Relaxed structures from a DFT study of CH2OH adsorbed on Ru(10-15) precovered with 1.8 acac per nm²

They can include metastable forms and reference structures, such as a clean host or a free molecule. Learned potentials proposed many of the starting structures, and made any amorphous part.

A slab (C16H24O7Ru100), relaxed in rev-vdW-DF2 with the first 50 atoms held:
147
Lattice="14.2115 0 0 -6.4626 11.9131 0 0 0 25" pbc="T T F"
Ru 7.378 0.919 6
Ru 6.086 3.301 6
Ru 4.793 5.684 6
Ru 3.501 8.067 6
Ru 2.208 10.449 6
Ru 0.273 0.148 6.134
Ru -1.02 2.53 6.134
Ru -2.312 4.913 6.134
Ru -3.605 7.296 6.134
Ru -4.897 9.678 6.134
Ru 4.793 1.058 6.803
Ru 3.501 3.441 6.803
Ru 2.208 5.824 6.803
Ru 0.916 8.206 6.803
Ru -0.377 10.589 6.803
Ru 11.899 0.287 6.937
Ru 10.607 2.67 6.937
Ru 9.314 5.053 6.937
Ru 8.022 7.435 6.937
Ru 6.729 9.818 6.937
Ru 2.208 1.198 7.607
Ru 0.916 3.581 7.607
Ru -0.377 5.963 7.607
Ru -1.669 8.346 7.607
Ru -2.962 10.729 7.607
Ru 9.314 0.427 7.741
Ru 8.022 2.81 7.741
Ru 6.729 5.192 7.741
Ru 5.437 7.575 7.741
Ru 4.144 9.957 7.741
Ru -0.377 1.338 8.411
Ru -1.669 3.72 8.411
Ru -2.962 6.103 8.411
Ru -4.254 8.485 8.411
Ru -5.547 10.868 8.411
Ru 6.729 0.567 8.544
Ru 5.437 2.949 8.544
Ru 4.144 5.332 8.544
Ru 2.852 7.714 8.544
Ru 1.559 10.097 8.544
Ru 11.25 1.477 9.214
Ru 9.957 3.86 9.214
Ru 8.665 6.242 9.214
Ru 7.372 8.625 9.214
Ru 6.08 11.008 9.214
Ru 4.144 0.706 9.348
Ru 2.852 3.089 9.348
Ru 1.559 5.471 9.348
Ru 0.267 7.854 9.348
Ru -1.026 10.237 9.348
Ru 8.67 1.615 10.025
Ru 7.386 4.006 10.021
Ru 6.085 6.383 10.02
Ru 4.792 8.765 10.021
Ru 3.501 11.149 10.022
Ru 1.574 0.847 10.123
Ru 0.274 3.231 10.11
Ru -1.013 5.622 10.127
Ru -2.309 8 10.142
Ru -3.597 10.379 10.143
Ru 6.076 1.755 10.775
Ru 4.786 4.132 10.778
Ru 3.487 6.529 10.784
Ru 2.206 8.897 10.755
Ru 0.91 11.285 10.789
Ru 10.599 5.729 10.938
Ru 9.293 8.131 10.93
Ru 8.003 10.519 10.948
Ru 13.169 0.98 10.959
Ru 11.893 3.35 10.952
Ru 3.482 1.886 11.637
Ru 2.162 4.277 11.617
Ru -0.393 9.041 11.642
Ru 10.579 1.106 11.715
Ru 9.292 3.494 11.721
Ru 8.003 5.872 11.73
Ru 0.918 6.66 11.679
Ru 6.701 8.258 11.731
Ru 5.414 10.639 11.721
Ru -1.674 11.428 11.666
Ru 0.887 2.026 12.314
Ru -0.397 4.407 12.323
Ru -1.708 6.745 12.329
Ru -4.314 11.597 12.326
Ru -3.01 9.138 12.395
Ru 7.928 1.216 12.488
Ru 6.703 3.634 12.456
Ru 5.363 5.995 12.47
Ru 4.052 8.373 12.499
Ru 2.788 10.754 12.478
Ru 11.319 4.565 13.112
Ru 9.936 6.904 13.107
Ru 7.421 11.753 13.125
Ru 12.615 2.21 13.151
Ru 8.665 9.355 13.153
Ru 5.46 1.444 13.317
Ru 4.163 3.794 13.27
Ru 2.922 6.212 13.336
Ru 1.561 8.576 13.31
Ru 0.343 10.957 13.276
O -2.735 9.323 14.559
O 12.783 0.713 14.775
O 11.487 3.213 14.764
H 7.159 6.564 14.94
H -1.294 9.787 14.918
H 8.771 3.45 15.009
H 0.227 4.617 15.019
O 9.779 6.954 15.078
C 8.832 7.905 15.099
C 0.515 8.866 15.1
C -3.766 9.912 15.11
O -0.314 10.052 15.096
H 5.141 10.238 15.061
H -2.918 11.894 15.05
O 5.222 1.968 15.208
C 3.221 3.261 15.241
H 2.745 2.277 15.251
C 4.686 3.232 15.265
O 2.631 5.614 15.274
H -0.108 7.972 15.273
C -5.04 9.301 15.296
C 2.326 4.349 15.386
H 6.701 8.214 15.426
C 10.629 2.611 15.541
C 7.467 7.434 15.538
C 11.788 0.379 15.552
H 0.638 3.007 15.7
C 0.889 4.075 15.721
H 6.518 4.266 15.708
C -3.507 11.257 15.727
H 8.442 9.905 15.842
C 10.79 1.278 15.95
C 9.419 3.399 15.91
H 1.273 8.985 15.892
C 5.279 10.859 15.969
H -4.433 11.771 16.013
C 5.488 4.21 16.086
H 5.038 5.211 16.059
H 9.689 4.438 16.157
H 6.237 10.563 16.424
H 10.016 0.881 16.605
H 7.52 7.124 16.598
H -2.89 11.106 16.632
H 8.849 2.937 16.725
H 0.685 4.479 16.727
H 4.462 10.654 16.671
H 5.522 3.86 17.135

A slab (C16H24O7Ru100), relaxed in rev-vdW-DF2 with the first 50 atoms held:
147
Lattice="14.2115 0 0 -6.4626 11.9131 0 0 0 25" pbc="T T F"
Ru 7.378 0.919 6
Ru 6.086 3.301 6
Ru 4.793 5.684 6
Ru 3.501 8.067 6
Ru 2.208 10.449 6
Ru 0.273 0.148 6.134
Ru -1.02 2.53 6.134
Ru -2.312 4.913 6.134
Ru -3.605 7.296 6.134
Ru -4.897 9.678 6.134
Ru 4.793 1.058 6.803
Ru 3.501 3.441 6.803
Ru 2.208 5.824 6.803
Ru 0.916 8.206 6.803
Ru -0.377 10.589 6.803
Ru 11.899 0.287 6.937
Ru 10.607 2.67 6.937
Ru 9.314 5.053 6.937
Ru 8.022 7.435 6.937
Ru 6.729 9.818 6.937
Ru 2.208 1.198 7.607
Ru 0.916 3.581 7.607
Ru -0.377 5.963 7.607
Ru -1.669 8.346 7.607
Ru -2.962 10.729 7.607
Ru 9.314 0.427 7.741
Ru 8.022 2.81 7.741
Ru 6.729 5.192 7.741
Ru 5.437 7.575 7.741
Ru 4.144 9.957 7.741
Ru -0.377 1.338 8.411
Ru -1.669 3.72 8.411
Ru -2.962 6.103 8.411
Ru -4.254 8.485 8.411
Ru -5.547 10.868 8.411
Ru 6.729 0.567 8.544
Ru 5.437 2.949 8.544
Ru 4.144 5.332 8.544
Ru 2.852 7.714 8.544
Ru 1.559 10.097 8.544
Ru 11.25 1.477 9.214
Ru 9.957 3.86 9.214
Ru 8.665 6.242 9.214
Ru 7.372 8.625 9.214
Ru 6.08 11.008 9.214
Ru 4.144 0.706 9.348
Ru 2.852 3.089 9.348
Ru 1.559 5.471 9.348
Ru 0.267 7.854 9.348
Ru -1.026 10.237 9.348
Ru 8.669 1.617 10.02
Ru 7.378 4.001 10.022
Ru 6.085 6.38 10.026
Ru 4.801 8.771 10.021
Ru 3.5 11.148 10.02
Ru 1.568 0.852 10.142
Ru 0.28 3.231 10.143
Ru -1.011 5.612 10.123
Ru -2.311 7.996 10.11
Ru -3.598 10.387 10.127
Ru 6.083 1.749 10.755
Ru 4.787 4.137 10.789
Ru 3.491 6.52 10.775
Ru 2.201 8.897 10.778
Ru 0.902 11.294 10.785
Ru 13.17 0.983 10.93
Ru 11.88 3.371 10.948
Ru 8.014 10.494 10.938
Ru 10.584 5.745 10.958
Ru 9.308 8.115 10.953
Ru 3.484 1.893 11.642
Ru 0.897 6.651 11.637
Ru -0.423 9.043 11.617
Ru 10.579 1.11 11.731
Ru 9.292 3.491 11.721
Ru 2.204 4.28 11.666
Ru 7.994 5.871 11.715
Ru 6.706 8.26 11.721
Ru 5.418 10.637 11.73
Ru -1.667 11.426 11.68
Ru -0.436 4.449 12.326
Ru -1.698 6.791 12.314
Ru -2.983 9.173 12.323
Ru -4.293 11.51 12.329
Ru 0.867 1.99 12.395
Ru 7.929 1.225 12.499
Ru 6.665 3.606 12.478
Ru 5.343 5.981 12.488
Ru 4.118 8.399 12.456
Ru 2.778 10.76 12.47
Ru 11.298 4.606 13.124
Ru 8.734 9.33 13.112
Ru 7.352 11.669 13.107
Ru 12.542 2.207 13.152
Ru 10.03 6.974 13.151
Ru 5.438 1.428 13.31
Ru 4.22 3.809 13.276
Ru 2.875 6.21 13.317
Ru 1.578 8.559 13.27
Ru 0.338 10.977 13.337
O 1.139 2.176 14.559
O 10.201 5.481 14.777
O 8.899 7.977 14.763
H 2.582 2.64 14.919
H 4.576 11.323 14.938
H 0.953 4.747 15.05
H 6.18 8.206 15.01
H -2.363 9.379 15.021
C 12.709 0.754 15.1
C 4.39 1.716 15.099
C 0.106 2.764 15.109
O 3.561 2.903 15.096
H 9.023 3.091 15.062
O 7.194 11.717 15.079
O 2.634 6.731 15.208
H 0.157 7.039 15.245
C 0.632 8.023 15.238
H 3.767 0.823 15.271
C -1.166 2.15 15.296
C 2.097 7.995 15.265
O 0.04 10.376 15.273
H 10.577 1.058 15.426
C -0.264 9.111 15.384
C 11.344 0.28 15.538
C 8.042 7.375 15.54
C 9.206 5.145 15.553
C 0.362 4.11 15.725
H -1.951 7.766 15.693
C -1.701 8.834 15.719
H 3.927 9.031 15.71
H 12.314 2.752 15.842
H 5.149 1.834 15.89
C 8.205 6.042 15.949
C 6.831 8.161 15.909
C 9.161 3.711 15.97
H -0.566 4.623 16.008
C 2.897 8.972 16.088
H 2.445 9.973 16.065
H 7.098 9.201 16.151
H 10.12 3.417 16.424
H 0.976 3.96 16.632
H 7.431 5.644 16.604
H 4.934 11.881 16.597
H 8.344 3.506 16.672
H 6.265 7.7 16.728
H -1.904 9.232 16.728
H 2.932 8.619 17.136

A slab (C16H24O7Ru100), relaxed in rev-vdW-DF2 with the first 50 atoms held:
147
Lattice="14.2115 0 0 -6.4626 11.9131 0 0 0 25" pbc="T T F"
Ru 7.378 0.919 6
Ru 6.086 3.301 6
Ru 4.793 5.684 6
Ru 3.501 8.067 6
Ru 2.208 10.449 6
Ru 0.273 0.148 6.134
Ru -1.02 2.53 6.134
Ru -2.312 4.913 6.134
Ru -3.605 7.296 6.134
Ru -4.897 9.678 6.134
Ru 4.793 1.058 6.803
Ru 3.501 3.441 6.803
Ru 2.208 5.824 6.803
Ru 0.916 8.206 6.803
Ru -0.377 10.589 6.803
Ru 11.899 0.287 6.937
Ru 10.607 2.67 6.937
Ru 9.314 5.053 6.937
Ru 8.022 7.435 6.937
Ru 6.729 9.818 6.937
Ru 2.208 1.198 7.607
Ru 0.916 3.581 7.607
Ru -0.377 5.963 7.607
Ru -1.669 8.346 7.607
Ru -2.962 10.729 7.607
Ru 9.314 0.427 7.741
Ru 8.022 2.81 7.741
Ru 6.729 5.192 7.741
Ru 5.437 7.575 7.741
Ru 4.144 9.957 7.741
Ru -0.377 1.338 8.411
Ru -1.669 3.72 8.411
Ru -2.962 6.103 8.411
Ru -4.254 8.485 8.411
Ru -5.547 10.868 8.411
Ru 6.729 0.567 8.544
Ru 5.437 2.949 8.544
Ru 4.144 5.332 8.544
Ru 2.852 7.714 8.544
Ru 1.559 10.097 8.544
Ru 11.25 1.477 9.214
Ru 9.957 3.86 9.214
Ru 8.665 6.242 9.214
Ru 7.372 8.625 9.214
Ru 6.08 11.008 9.214
Ru 4.144 0.706 9.348
Ru 2.852 3.089 9.348
Ru 1.559 5.471 9.348
Ru 0.267 7.854 9.348
Ru -1.026 10.237 9.348
Ru 8.663 1.625 10.018
Ru 7.384 4.009 10.021
Ru 6.085 6.386 10.007
Ru 4.79 8.77 10.023
Ru 3.508 11.15 10.017
Ru 1.569 0.853 10.125
Ru 0.277 3.231 10.125
Ru -1.019 5.611 10.123
Ru -2.303 8.007 10.128
Ru -3.595 10.383 10.128
Ru 6.07 1.758 10.792
Ru 4.801 4.159 10.78
Ru 3.493 6.52 10.781
Ru 2.189 8.911 10.779
Ru 0.907 11.289 10.771
Ru 13.18 0.97 10.929
Ru 11.883 3.376 10.919
Ru 9.303 8.127 10.946
Ru 8.008 10.52 10.946
Ru 10.585 5.739 10.966
Ru 3.479 1.875 11.638
Ru 0.893 6.624 11.614
Ru -0.392 9.039 11.636
Ru 10.563 1.109 11.712
Ru 9.303 3.505 11.711
Ru 2.188 4.294 11.656
Ru 8.011 5.879 11.737
Ru 6.688 8.253 11.727
Ru 5.418 10.649 11.725
Ru -1.678 11.419 11.653
Ru 0.899 2.027 12.322
Ru -0.411 4.397 12.325
Ru -1.683 6.758 12.309
Ru -4.272 11.589 12.314
Ru -2.992 9.134 12.363
Ru 7.935 1.219 12.488
Ru 6.7 3.653 12.459
Ru 5.363 6.022 12.477
Ru 4.059 8.385 12.472
Ru 2.815 10.792 12.457
Ru 12.51 2.161 13.099
Ru 8.682 9.384 13.131
Ru 4.171 3.806 13.242
Ru 11.339 4.548 13.152
Ru 10.017 7.003 13.151
Ru 7.438 11.77 13.153
Ru 5.497 1.447 13.3
Ru 2.926 6.2 13.334
Ru 1.557 8.578 13.278
Ru 0.286 10.973 13.321
O -3.243 8.454 14.448
H 9.696 1.527 14.743
O 8.877 6.529 14.813
H 4.312 11.792 14.85
H 3.045 1.719 14.941
H 0.034 4.868 14.864
C -4.213 9.327 14.898
H -2.864 11.008 14.916
C 4.794 2.575 14.992
C 12.771 0.723 15.147
C 11.372 2.902 15.128
H 4.496 3.717 15.108
O 11.426 4.237 15.136
H 6.229 6.781 15.095
O 14.004 0.221 15.171
C 12.618 2.168 15.24
O 2.21 6.333 15.244
C 0.496 8.049 15.19
H -0.593 8.164 15.176
O 0.478 10.434 15.199
H 9.269 3.157 15.303
C 8.214 7.526 15.291
C 8.687 8.87 15.306
C 1.248 9.301 15.269
H 5.578 10.634 15.295
C 9.996 2.342 15.418
C 0.966 6.722 15.353
O 3.819 1.73 15.548
H -0.698 2.735 15.516
C 5.207 11.654 15.47
H 5.689 2.526 15.636
C -3.642 10.556 15.55
C -0.007 5.634 15.667
H -1.042 5.98 15.768
H -4.426 11.294 15.762
C 6.883 7.187 15.891
H 8.09 9.599 15.858
H 3.042 10.31 15.866
H 3.092 8.535 16.104
C 2.459 9.43 16.158
H 6.393 8.053 16.351
H 9.954 1.964 16.454
H -3.159 10.268 16.502
H 4.919 11.756 16.532
H 0.313 5.133 16.596
H 7.014 6.387 16.636
H 2.123 9.567 17.202
